PBE0-D3(BJ)/SMD//B3LYP-D4 predicts that the aqueous cleavage of the B-N bond of B(OH)2-NHB(NH2)2 (a cluster model of boron nitride) by F⁻ (3 further explicit waters, etchant at 1 mol/L, associative path) (remark: this method missed its lab check) has a Gibbs energy of the reactant complex relative to the separated reactants (25 °C) of 21.2 kJ/mol, a Gibbs energy of the first transition state relative to the separated reactants (B-F forms, 25 °C) of 72.1 kJ/mol, a Gibbs energy of the first intermediate relative to the separated reactants (adduct, 25 °C) of 50.6 kJ/mol, a Gibbs energy of the second transition state relative to the separated reactants (H transfer, 25 °C) of 65.1 kJ/mol, a Gibbs energy of the second intermediate relative to the separated reactants (adduct, 25 °C) of 58.4 kJ/mol and a Gibbs energy of the third transition state relative to the separated reactants (H transfer, 25 °C) of 66.7 kJ/mol. HSE predicts that Ag (remark: not checked against measurements) has a Fermi surface area summed over both spins of 35.8 Å⁻², a mean Fermi velocity of 16.8 ×10⁵ m/s and a density of states at the Fermi level of 0.233 states/(eV atom). one-shot HSE06 on r2SCAN+rVV10 orbitals and geometries gives an unsupported (011) nanosheet comprising 12 cationic layers of orthorhombic Pca21-ZrO₂ (polar along c, 1×2 lateral cell, O²⁻ excess on the positive face and equal deficit on the negative face, each 1 per 76 Å²) (remark: not checked against measurements) a surface energy (mean of both faces) of 1.47 J/m2, an energy relative to the bulk monoclinic (P21/c) phase of 351.4 meV per cation and an energy of the crystal that it was cut from relative to the bulk monoclinic (P21/c) phase of 62.4 meV per cation. r2SCAN+rVV10 predicts that CH₂F₂ on Ru(0001)-(1×1)-H with H in fcc hollow sites (associative (non-dissociative) adsorption at 0.99 nm⁻²) has a shortest nonbonded distance from adsorbate H to surface Ru of 3.17 Å, a largest change in C-F bond length on adsorption of 0.003 Å and a largest change in C-H bond length on adsorption of 0.002 Å. r2SCAN+rVV10//rev-vdW-DF2 predicts that the reaction H2O* → OH* + H* on Mo(110) precovered with 6.2 Br per nm² (1.12 nm² cell) (remark: not checked against measurements) has a reaction energy (each species adsorbed separately) of -1.28 eV. r²SCAN predicts that an O atom (bonded to 3 Ga at 1.88 to 2.02 Å) in amorphous multicomponent oxide with In, Ga and Zn cations in a mole ratio of 2:3:1 (quenched sample no. 2, free of defects) (remark: such values missed their lab check; a learned potential made the glass) has a quadrupole coupling C_Q of ¹⁷O of 5.16 MHz and a field-gradient asymmetry η of 0.30. B2GP-PLYP-D3(BJ)//ωB97X-D3(BJ) gives the loss of H⁻ from AsH₂(OH) on gas-phase electron attachment to leave neutral AsH(OH) (remark: not checked against measurements) a thermochemical threshold energy at 0 K of 2.33 eV. r²SCAN predicts that an In atom (bonded to 5 O at 2.06 to 2.22 Å) in amorphous multicomponent oxide with In, Ga and Zn cations in a mole ratio of 5:1:3 (quenched sample no. 4, free of defects) (remark: such values missed their lab check, which had only other elements; a learned potential made the glass; the sign means little, as η is near 1) has a quadrupole coupling C_Q of ¹¹⁵In of 269 MHz and a field-gradient asymmetry η of 0.98. scalar-relativistic PBE0 predicts that an isolated neutral Ne–Br atom pair (head-on impact, CM-frame energies, lowest electronic state obtained) (remark: not checked against measurements) has a distance of closest approach (at 1 eV) of 2.070 Å, a distance of closest approach (at 3 eV) of 1.781 Å, a distance of closest approach (at 10 eV) of 1.448 Å, a distance of closest approach (at 30 eV) of 1.147 Å, a distance of closest approach (at 100 eV) of 0.879 Å and a distance of closest approach (at 300 eV) of 0.667 Å. HSE06 + Boltzmann transport with a constant mean free path predicts that cubic Laves phase Au₂Na (r2SCAN-relaxed structure) (remark: the same calculation in r2SCAN missed its lab check) has an ordinary weak-field Hall coefficient at 295 K (negative if electron-like) of -1.80 ×10⁻¹⁰ m³/C. GGA-PBEsol predicts that the band of the bend of SiH bonded to three C (2 modes per cell) at the reacting site before the step SiH3(g) + H* → SiH4(g) (at a surface Si atom) on H-covered 4H-SiC(0001) (supercell cross-section 1.0 nm²) (remark: not checked against measurements; less sure, as it couples to atoms that were held) has an infrared intensity (per cell, field normal to the surface) of 0.0 km/mol. ωB97X-D3(BJ) gives gaseous SiH2(NH2) (name: amidodihydridosilicon) a zero-point energy of 1.116 eV, a lowest harmonic wavenumber of 230 cm-1 and a highest harmonic wavenumber of 3702 cm-1.